DFT results

Si2CGe (space group P-4m2), -1% biaxial strain in the (001) plane by PET-OMAD-S (machine-learned potential) → lowest optical-branch frequency at the BZ center (negative for an imaginary mode) 164.3 1/cm
InAlAsSb (space group P3m1, No. 156), +1% uniaxial strain along [11-20] by DFT-LDA → lowest optical-branch frequency at the BZ center (negative for an imaginary mode) 35.27 1/cm
IrCu (space group P-6m2, No. 187) by SevenNet-0 (machine-learned potential) → lowest optical-branch frequency at the BZ center (negative for an imaginary mode) 103.3 1/cm
Cd4TeS3 (space group P-43m) by Stillinger-Weber (force field) → lowest optical-branch frequency at the BZ center (negative for an imaginary mode) 103.0 1/cm